DFT results

We ran PBEsol on HSE06 geometries on an Os atom occupying a Zr lattice site (OsZr) in monoclinic O2Zr (space group No. 14) (charge -1, spin 1/2, about C1 symmetry, nucleus: O with 3 Zr at 2.09 to 2.15 Å, 2.74 Å from the atom with the most spin) and found that its isotropic hyperfine parameter a for ¹⁷O is -29.7 MHz, its A_dip(¹⁷O) (A∥ = A_iso + 2A_dip) is -7.02 MHz, its C_Q(¹⁷O) is 0.95 MHz and its site spin magnetisation (Voronoi-cell integration) is 0.055 electrons.
When a Be atom occupying an Al lattice site (BeAl) in alpha-Al2O3 (charge +1, spin 1, about C1 symmetry, nucleus: O with 3 Al at 1.81 to 1.86 Å, 2.63 Å from the atom with the most spin) is calculated with r²SCAN on HSE06 geometries (remark: in a test radical the isotropic part was over 25% off the all-electron value), the isotropic hyperfine parameter a for ¹⁷O is -7.56 MHz and the A_dip(¹⁷O) (A∥ = A_iso + 2A_dip) is -5.75 MHz.
We ran HSE06 on a Si–In defect pair (SiHf–InHf) in monoclinic HfO2 (space group No. 14) (charge 0, spin 1/2, about C1 symmetry, nucleus: O with 1 O at 2.10 Å and 3 Hf at 2.10 to 2.16 Å, 2.1 Å from the atom with the most spin) (remark: a lower, rearranged state exists) and found that its isotropic hyperfine parameter a for ¹⁷O is -78.0 MHz, its A_dip(¹⁷O) (A∥ = A_iso + 2A_dip) is -75.8 MHz, its C_Q(¹⁷O) is -6.11 MHz, its nuclear quadrupole coupling asymmetry η is 0.21, its site spin magnetisation (Voronoi-cell integration) is 0.457 electrons and its integrated s spin density inside the atomic PAW sphere is 0.013 electrons.